- hydroxyl-covered α-Al2O3(0001) surface bearing 15.3 bridging OH groups nm⁻², reaction O-H* + Sb(NMe2)3 → O-Sb(NMe2)2* + HNMe2 (first ligand exchange), 1.37 nm² surface cell: r²SCAN+rVV10 Sb-O bond length of the newly formed bond in the product 1.96 Å